| crystal | symmetry | functional | result |
|---|---|---|---|
| Pd7SnBi2P2 | I4/mmm | r2SCAN | resistivity–mean free path product along the worst axis 70.7 ×10⁻¹⁶ Ω m² |
| intermetallic Ba₃InGa₃ | C2/m, monoclinic | r2SCAN | resistivity–mean free path product along the worst axis 60.5 ×10⁻¹⁶ Ω m²; transport spin polarisation 5 % |
| yttrium manganese silicide (YMnSi₂) | Cmcm, orthorhombic | r2SCAN | resistivity–mean free path product along the worst axis 43.6 ×10⁻¹⁶ Ω m² |
| nickel gallium germanide (Ni₇GaGe₂) | I4/mmm, tetragonal | r2SCAN | resistivity–mean free path product along the worst axis 18.5 ×10⁻¹⁶ Ω m² |
| intermetallic Hf₂Ir₃Al₉ | Cmcm, orthorhombic | r2SCAN | resistivity–mean free path product along the worst axis 129 ×10⁻¹⁶ Ω m² |
| ordered TiFeIrIn₀.₅Ga₀.₅ | P-4m2, tetragonal | r2SCAN | resistivity–mean free path product along the worst axis 26.7 ×10⁻¹⁶ Ω m² |
| Y₆Ge₂SbTe₃ | C2/m, monoclinic | r²SCAN+rVV10 | resistivity–mean free path product along the worst axis 48.2 ×10⁻¹⁶ Ω m² |
| V2Mn3CoGa2 | R3m | r2SCAN | resistivity–mean free path product along the worst axis 25.0 ×10⁻¹⁶ Ω m²; transport spin polarisation 75 % |
| intermetallic BaPdZn₃ | Cmcm, orthorhombic | r2SCAN | resistivity–mean free path product along the worst axis 30.9 ×10⁻¹⁶ Ω m² |
| TaEu₃As₃O | Pnma, orthorhombic | r²SCAN+rVV10 | resistivity–mean free path product along the worst axis 564 ×10⁻¹⁶ Ω m²; transport spin polarisation 100 % |
| ScZrGa | P63/mmc | r2SCAN | resistivity–mean free path product along the worst axis 40.1 ×10⁻¹⁶ Ω m² |
| zirconium iridium arsenide (Zr₆IrAs₂) | P-62m, hexagonal | r2SCAN | resistivity–mean free path product along the worst axis 27.3 ×10⁻¹⁶ Ω m² |
| intermetallic MnRhAu₂ | I-4m2, tetragonal | r2SCAN | resistivity–mean free path product along the worst axis 19.3 ×10⁻¹⁶ Ω m² |
| Ta8Al7 | P42/mnm | r2SCAN | resistivity–mean free path product along the worst axis 27.3 ×10⁻¹⁶ Ω m² |
| calcium iron ruthenium boride (Ca₂FeRuB₂) | P-4m2, tetragonal | r²SCAN+rVV10 | resistivity–mean free path product along the worst axis 187 ×10⁻¹⁶ Ω m²; transport spin polarisation -46 % |
| Gd2IrAl4Ge2 | I4/mmm | r2SCAN | resistivity–mean free path product along the worst axis 122 ×10⁻¹⁶ Ω m² |
| intermetallic Sc₃Zn₃Ga | Imm2, orthorhombic | r2SCAN | resistivity–mean free path product along the worst axis 86.8 ×10⁻¹⁶ Ω m² |
| Rh3In3Sn | R-3m | r2SCAN | resistivity–mean free path product along the worst axis 15.4 ×10⁻¹⁶ Ω m² |
| Ag2Au5Zn | I4/mmm | r2SCAN | resistivity–mean free path product along the worst axis 10.5 ×10⁻¹⁶ Ω m² |
| scandium gallium telluride (Sc₂Ga₂Te) | R-3m, rhombohedral | r2SCAN | resistivity–mean free path product along the worst axis 47.7 ×10⁻¹⁶ Ω m² |
| intermetallic La₂Ru₃Ir | R-3m, rhombohedral | r2SCAN | resistivity–mean free path product along the worst axis 17.7 ×10⁻¹⁶ Ω m² |
| intermetallic Zr₂AgAl | Pmmm, orthorhombic | r2SCAN | resistivity–mean free path product along the worst axis 23.4 ×10⁻¹⁶ Ω m² |
| intermetallic Ti₆Pd₅Sn | Immm, orthorhombic | r2SCAN | resistivity–mean free path product along the worst axis 13.9 ×10⁻¹⁶ Ω m² |
| intermetallic Rh₄Zn₃Sn | P4/mmm, tetragonal | r2SCAN | resistivity–mean free path product along the worst axis 13.8 ×10⁻¹⁶ Ω m² |